crystal & space group & theory & remark & result \\
\hline
CsRb2Au3Br6 & C2/m & r2SCAN & doubtful & hole mass (harmonic mean over directions) 1.819 m_e \\
Sn$_3$Se$_2$I$_2$ & C2/m & SCAN+rVV10 & - & hole mass (harmonic mean over directions) 0.245 m_e \\
Cs$_3$AuCl$_2$ & I4/mmm & WC & - & hole mass (harmonic mean over directions) 0.745 m_e \\
CsNaS & R$\bar{3}$m & SCAN & doubtful & hole mass (harmonic mean over directions) 4.253 m_e \\
TiSi$_4$C$_5$ & I$\bar{4}$m2 & PBEsol & doubtful & hole mass (harmonic mean over directions) 0.620 m_e \\
Rb$_2$Pb$_2$S$_3$ & C2/m & BEEF-vdW & - & hole mass (harmonic mean over directions) 0.657 m_e \\
Cd$_3$SbBrCl$_2$ & Pm & PBEsol & - & hole mass (harmonic mean over directions) 0.204 m_e; shear modulus (Hill average) 6.35 GPa; Young's modulus (Hill average) 16.48 GPa; highest zone-centre vibration of the computed cell 209.0 cm⁻¹; energy of mixing from Cd3SbBr3 and Cd3SbCl3 in the Pm structure 1.627 meV/atom; Poisson's ratio (Hill average) 0.297 \\
SrLa2Te2F4 & I4/mmm & PBEsol & - & hole mass (harmonic mean over directions) 0.420 m_e; shear modulus (Hill average) 39.93 GPa; Young's modulus (Hill average) 101.5 GPa; elastic constant C11 124.2 GPa; elastic constant C12 52.84 GPa \\
CsYS$_2$O$_8$ & P$\bar{3}$m1 & r2SCAN & doubtful & hole mass (harmonic mean over directions) 4.070 m_e \\
Li$_2$MgCl$_4$ & Cmmm & r2SCAN & doubtful & hole mass (harmonic mean over directions) 1.556 m_e \\
Pb$_2$Sn$_2$CdTe$_5$ & P3m1 & HLE17 & - & hole mass (harmonic mean over directions) 0.837 m_e \\
silver metaborate & C2/m & TASK & - & hole mass (harmonic mean over directions) 2.123 m_e \\
strontium zinc oxide & P3$_1$21 & vdW-DF-cx & - & hole mass (harmonic mean over directions) 3.209 m_e; shear modulus (Hill average) 25.62 GPa; Young's modulus (Hill average) 71.15 GPa; elastic constant C11 147.8 GPa; elastic constant C12 107.1 GPa \\
MgAg2SiSe2S2 & Pc & PBEsol & doubtful & hole mass (harmonic mean over directions) 0.677 m_e \\
Pb$_2$ZnS$_3$ & C2/m & r2SCAN & - & hole mass (harmonic mean over directions) 0.423 m_e \\
Ba4CdTe5 & I4/mmm & BLYP & - & hole mass (harmonic mean over directions) 0.644 m_e \\
K$_2$Cd$_2$F$_4$BrCl & I4mm & r²SCAN+D4 & doubtful & hole mass (harmonic mean over directions) 2.606 m_e \\
SrAg$_2$Te$_2$ & P$\bar{3}$m1 & LDA & - & hole mass (harmonic mean over directions) 0.175 m_e \\
aluminum niobate & P2/c & r2SCAN & doubtful & hole mass (harmonic mean over directions) 2.017 m_e \\
NaAgHgSiSeTe3 & P1 & LDA & - & hole mass (harmonic mean over directions) 0.699 m_e \\
Ba$_3$La$_4$Se$_9$ & R3 & TASK & doubtful & hole mass (harmonic mean over directions) 1.989 m_e \\
GaBNAs & P$\bar{6}$m2 & r2SCAN & - & hole mass (harmonic mean over directions) 0.190 m_e \\
Rb$_2$Na$_2$ThO$_4$ & C2/m & mBEEF & doubtful & hole mass (harmonic mean over directions) 5.380 m_e \\
LiBeAs & P63mc & MS-B86bl & - & hole mass (harmonic mean over directions) 0.239 m_e \\
AcLuS$_3$ & Cmcm & r²SCAN+rVV10 & - & hole mass (harmonic mean over directions) 0.526 m_e \\
MgInGaTe4 & I-4 & TASK & - & hole mass (harmonic mean over directions) 0.325 m_e \\
magnesium antimonate & C2/m & LDA & doubtful & hole mass (harmonic mean over directions) 0.997 m_e \\
Ba$_2$YAlO$_5$ & Imma & SCAN+rVV10 & doubtful & hole mass (harmonic mean over directions) 0.828 m_e \\
MgZn$_5$GeO$_8$ & Immm & PBEsol & - & hole mass (harmonic mean over directions) 0.839 m_e; shear modulus (Hill average) 66.73 GPa; Young's modulus (Hill average) 175.9 GPa; highest zone-centre vibration of the computed cell 586.8 cm⁻¹; energy of mixing from Mg6GeO8 and Zn6GeO8 in the Fm-3m structure -1.613 meV/atom; Poisson's ratio (Hill average) 0.318 \\
BaLu$_2$O$_4$ & Fd$\bar{3}$m & r2SCAN & - & hole mass (harmonic mean over directions) 1.441 m_e \\
ordered Mg$_{0.25}$Hg$_{0.75}$S & C2/m & r2SCAN & - & hole mass (harmonic mean over directions) 0.459 m_e \\
ordered Sr$_2$Cd$_{0.5}$Hg$_{0.5}$As$_2$ & Cm & r2SCAN & - & hole mass (harmonic mean over directions) 0.253 m_e; highest zone-centre vibration of the computed cell 178.0 cm⁻¹; energy of mixing from Sr2CdAs2 and Sr2HgAs2 in the Cmc21 structure 0.022 meV/atom \\